Calculated properties

α-cristobalite SiO2(101) with 4.9 single silanols per nm², band of the Hf-O stretch of OH bonded to Hf (mixed with the bend of OH bonded to Hf; the 2nd highest in wavenumber of 3 such; one mode per cell) at the reacting site before the step Hf-O-H* + SiH(NMe2)3 → Hf-O-SiH(NMe2)2* + HNMe2 (earlier: HfCl4 binds at O-H and loses Cl as HCl, then H2O replaces the grafted group's Cl with OH, releasing HCl (three times)), 1.6 nm² cell by DFT-PBEsol (remark: such values missed their lab check in r2SCAN+rVV10; less sure, as it couples to atoms that were held) → harmonic wavenumber 617 cm-1